Q: What does a mean-field microkinetic model on optB88-vdW//rev-vdW-DF2 (worse than guessing on published processes) give for Pt(111) surface under thermal ALD of Pt with Pt(CH3)2(CO)2, CH3CH2I and H2 supplied in turn (doses: 10 Pa for 2 s then 100 Pa for 10 s then 100 Pa for 10 s, with 5 s purges) (remark: this model missed its lab check; the model has no sink for the precursor's carbon, so any that stays limits growth; no sign that the precursor is stable)?
A: The upper bound of the ALD temperature window, 50–400 °C scan is 125 °C.

Task: estimate the result of a mean-field microkinetic model on optB88-vdW//rev-vdW-DF2 (worse than guessing on published processes) for thermal ALD of Cu on Cu(111) from Cu(P(CH3)3)Cp, then HI, then H2 (doses: 10 Pa for 2 s then 100 Pa for 10 s then 100 Pa for 10 s, with 5 s purges) (remark: this model missed its lab check; the precursor already loosens a ligand as it lands; the model has no sink for the precursor's carbon, so any that stays limits growth; no sign that the precursor is stable).
Answer: upper bound of the ALD temperature window, 50–400 °C scan 400 °C

Task: estimate the result of a mean-field microkinetic model on optB88-vdW//rev-vdW-DF2 (worse than guessing on published processes) for thermal ALD of Rh on Rh(100) from Rh(EtCp)(chd), then HCOOH (doses: 10 Pa for 2 s then 100 Pa for 10 s, with 5 s purges, chd: 1,3-cyclohexadiene) (remark: this model missed its lab check; the model has no sink for the precursor's carbon, so any that stays limits growth; no sign that the precursor is stable).
Answer: upper bound of the ALD temperature window, 50–400 °C scan 400 °C